Computed values

Formula & Symmetry & System & Theory & Remark & Result \\
\hline
Fe8Ga & I4/mmm & (110) surface & r2SCAN & - & oxygen adsorption energy calculated with the r²SCAN functional -1.239 eV \\
NdScSb & I4/mmm, No. 139 & (001) facet & r2SCAN & - & oxygen adsorption energy calculated with the r²SCAN functional -1.751 eV \\
Tm$_3$PtAg$_2$ & P$\bar{3}$m1, No. 164 & - & r2SCAN & - & oxygen adsorption energy calculated with the r²SCAN functional -2.735 eV \\
Sc$_3$TaN$_4$ & R$\bar{3}$m, No. 166 & (01$\bar{1}$8) facet & r2SCAN & - & oxygen adsorption energy calculated with the r²SCAN functional -1.731 eV \\
HfVSi & P4/nmm & (001) surface & r2SCAN & - & oxygen adsorption energy calculated with the r²SCAN functional -2.414 eV \\
FeAu & P4/mmm & (101) surface & r2SCAN & - & oxygen adsorption energy calculated with the r²SCAN functional -0.178 eV \\
HfCoGe & Pnma & (101) surface & r2SCAN & - & oxygen adsorption energy calculated with the r²SCAN functional -2.647 eV \\
Nb3W2Mo4 & P-3m1 & - & r2SCAN & −2.30 eV and −2.34 eV on other faces & oxygen adsorption energy calculated with the r²SCAN functional -1.51 eV \\
Fe2NiB & Pnma & (101) surface & r2SCAN & - & oxygen adsorption energy calculated with the r²SCAN functional -1.386 eV \\
WAs2 & C2/m & (20-1) surface, slab: large & r2SCAN & - & oxygen adsorption energy calculated with the r²SCAN functional 0.36 eV \\
V$_6$AuAl & Pm$\bar{3}$, No. 200 & (100) facet, slab: large & r2SCAN & - & oxygen adsorption energy calculated with the r²SCAN functional -3.047 eV \\
Fe$_2$Co$_4$GaSi & R$\bar{3}$m, No. 166 & (11$\bar{2}$0) facet & r2SCAN & - & oxygen adsorption energy calculated with the r²SCAN functional -0.56 eV; nitrogen adsorption energy calculated with the r²SCAN functional -0.69 eV; E$_{ads}$(N) − E$_{ads}$(O) (r2SCAN) -0.131 eV \\
Ca$_2$Pd$_2$Ge & Fdd2, No. 43 & (111) facet & r2SCAN & - & oxygen adsorption energy calculated with the r²SCAN functional -2.06 eV; adsorption energy of CO calculated with the r²SCAN functional -1.90 eV; difference in adsorption energy (O minus CO) at the r2SCAN level -0.16 eV \\
Co2TiGa & Fm-3m & (110) surface, slab: large & r2SCAN & - & oxygen adsorption energy calculated with the r²SCAN functional -1.89 eV \\
KAuHg$_3$ & Cmcm, No. 63 & (110) facet & r2SCAN & - & oxygen adsorption energy calculated with the r²SCAN functional 1.925 eV; adsorption energy of OOH calculated with the r²SCAN functional 3.65 eV; difference in adsorption energy (O minus OOH) at the r2SCAN level -1.72 eV \\
Ta$_3$SiC$_2$ & P6$_3$/mmc, No. 194 & (10$\bar{1}$0) facet & r2SCAN & - & oxygen adsorption energy calculated with the r²SCAN functional -1.515 eV \\
Hf3ZrC4 & Pm-3m & (100) surface, slab: large & r2SCAN & - & oxygen adsorption energy calculated with the r²SCAN functional -0.169 eV \\
LaCu$_3$Ru$_4$O$_{12}$ & Im$\bar{3}$, No. 204 & (100) facet & r2SCAN & - & oxygen adsorption energy calculated with the r²SCAN functional 1.085 eV; adsorption energy of OOH calculated with the r²SCAN functional 2.56 eV; difference in adsorption energy (O minus OOH) at the r2SCAN level -1.47 eV \\
Ta2GaC MAX phase & P63/mmc & - & r2SCAN & - & oxygen adsorption energy calculated with the r²SCAN functional -2.717 eV \\
hexagonal iron germanide & P6/mmm, No. 191 & (0001) facet & r2SCAN & - & oxygen adsorption energy calculated with the r²SCAN functional -0.14 eV \\
Hf$_2$TiN$_3$ & P$\bar{3}$m1, No. 164 & (10$\bar{1}$2) facet, slab: large & r2SCAN & - & oxygen adsorption energy calculated with the r²SCAN functional -1.73 eV \\
CaIrSn & Pnma, No. 62 & (101) facet & r2SCAN & - & oxygen adsorption energy calculated with the r²SCAN functional -0.57 eV \\
Pd$_7$SnSb$_2$ & P2$_1$/m, No. 11 & (010) facet, slab: large & r2SCAN & - & oxygen adsorption energy calculated with the r²SCAN functional 1.366 eV; adsorption energy of OOH calculated with the r²SCAN functional 3.68 eV; difference in adsorption energy (O minus OOH) at the r2SCAN level -2.32 eV \\
Ti4GeSi7 & I212121 & (312) surface & r2SCAN & - & oxygen adsorption energy calculated with the r²SCAN functional -1.924 eV \\